Within HSE06, the (110) surface of Sr2MgAu (P4/mmm) (16.1 Å film) is found to have a calculated VBM–CBM gap of 0.00 eV.

Within HSE06, ZnTaVO6 (Cm) is found to have a calculated VBM–CBM gap of 3.65 eV.

CdAt3 (C2) was studied in LDA, where its calculated largest spacing between adjacent energy levels near the Fermi level equals 1.298 eV and its calculated energy gap between occupied and unoccupied states equals 1.298 eV.

Within PBEsol, BaMoSbO6 (P312) is found to have a bulk modulus of 85 GPa.

Within HSE06, Ag substituting for Cd in Cd2Sn2AsSb3 (C2) (1 of 8 replaced) is found to have a calculated energy gap between occupied and unoccupied states of 0.000 eV.

A neutral B interstitial in Ag9Cu (Pmmm) (40-atom cell) was studied in r2SCAN, where its max. displacement of host atoms equals 0.240 Å.

Within LDA, Au substituting for Rh in Y2IrRh (P4/mmm) (1 in 8) is found to have an average DOS within approximately ±0.4 eV of the Fermi level of 0.458 states/eV per atom.

Within HSE06, ScCo4Sb2 (P4_2/mnm) is found to have a calculated VBM–CBM gap of 0.00 eV.

Within rev-vdW-DF2, As substituting for S in a sheet of WSTe (1 in 12) (remark: doubtful) is found to have a WF of 5.06 eV.

Sc4MgZnGa2 (P4/mmm) was studied in r2SCAN-L, where its average DOS within approximately ±0.4 eV of the Fermi level equals 0.660 states/eV per atom.

A (11-20) film of RbScS2 (thickness: approx. 10 Å) was studied in HSE06, where its CBM depth below vacuum equals 2.05 eV.

As substituting for Zn (site 2 of 3) in 6H-ZnS (1 of 24 replaced) was studied in HSE06, where its calculated largest spacing between adjacent energy levels near the Fermi level equals 1.387 eV, its calculated energy gap between occupied and unoccupied states equals 0.262 eV, its net spin magnetic moment per cell equals 1 Bohr magnetons and its maximum site-projected spin moment equals 0.342 Bohr magnetons. Measurements on undoped ZnS (6H, P63mc) find a band gap of 3.84 eV.